DFT results

According to HSE06, Ar_i in copper oxide Cu2O (#224) (lowest-energy structure on the migration pathway) (remark: depends on the cell's size; not checked against measurements) has a lowest principal value of the elastic dipole (positive if it expands the crystal) (charge 0) of 16.1 eV, a middle principal value of the elastic dipole (positive if it expands the crystal) (charge 0) of 16.6 eV and a highest principal value of the elastic dipole (positive if it expands the crystal) (charge 0) of 21.0 eV. According to RPBE, Au on Ta's site next to a vacancy of Ta in theta-TaN (P-6m2) (in the lowest form on its migration path) (remark: a rival form or path lies close; not checked against measurements) has a lowest principal value of the elastic dipole (positive if it expands the crystal) of -15.8 eV, a middle principal value of the elastic dipole (positive if it expands the crystal) of 7.6 eV and a highest principal value of the elastic dipole (positive if it expands the crystal) of 8.0 eV.